Relaxed structures from a DFT study of the gas-phase oxidative addition Ir(Me-amd)(CO) + HI → IrH(Me-amd)I(CO); Me-amd: N,N'-dimethylacetamidinate

They can include metastable forms and fragments. Learned potentials proposed many of the starting structures.

A free molecule (5 C, 10 H, 1 I, 1 Ir, 2 N and 1 O atoms, singlet), relaxed in ωB97X-D3(BJ):
20
pbc="F F F"
Ir 0.697 0.527 1.577
C 0.592 -2.466 0.189
H 1.335 -2.687 -0.598
H -0.324 -3.044 -0.024
H 1 -2.817 1.147
N 0.326 -1.052 0.299
C -0.292 -0.305 -0.613
C -0.922 -0.848 -1.86
H -1.779 -1.487 -1.595
H -0.196 -1.474 -2.399
H -1.27 -0.052 -2.529
N -0.246 0.957 -0.22
C -0.915 2.101 -0.779
H -1.769 2.412 -0.151
H -0.217 2.951 -0.84
H -1.294 1.9 -1.793
C 0.774 2.111 2.547
O 0.814 3.096 3.126
H 2.01 0.996 0.952
I 1.677 -0.82 3.565

The reactants' complex (5 C, 10 H, 1 I, 1 Ir, 2 N and 1 O atoms, singlet), relaxed in ωB97X-D3(BJ):
20
pbc="F F F"
Ir -1.046 0.88 1.054
C -0.997 -2.243 -0.176
H -0.977 -2.621 -1.214
H -0.322 -2.879 0.429
H -2.017 -2.391 0.206
N -0.664 -0.843 -0.099
C 0.465 -0.327 -0.569
C 1.491 -1.1 -1.345
H 1.992 -1.819 -0.677
H 2.252 -0.446 -1.787
H 1.004 -1.675 -2.146
N 0.544 0.951 -0.219
C 1.675 1.829 -0.364
H 2.355 1.773 0.505
H 1.318 2.866 -0.442
H 2.255 1.605 -1.274
C -1.028 2.536 1.819
O -0.993 3.593 2.286
I -3.006 0.064 2.488
H -4.3 0.247 1.524
